Calculated properties

I5In3Sn (P212121) / r2SCAN+rVV10 / shear modulus 8 GPa / Young's modulus (Y) 20 GPa
yttrium chromate(V) (I41/a) / r2SCAN+U / shear modulus 62 GPa / Young's modulus (Y) 164 GPa
Ca5Si3 (I4/mcm) / r2SCAN / shear modulus 31 GPa / Young's modulus (Y) 75 GPa
In3SnO6 (R-3) / r2SCAN / shear modulus 52 GPa / Young's modulus (Y) 139 GPa
C5MoTi4 (R-3m) / r2SCAN / shear modulus 206.9 GPa / Young's modulus (Y) 499 GPa
CuMoZn2 (P4/mmm) / r2SCAN / shear modulus 84 GPa / Young's modulus (Y) 216 GPa
MgYZn4 (P6/mmm) / r2SCAN / shear modulus 44 GPa / Young's modulus (Y) 111 GPa
Ga3Pu2Zn (P63/mmc) / r2SCAN / shear modulus 43 GPa / Young's modulus (Y) 108 GPa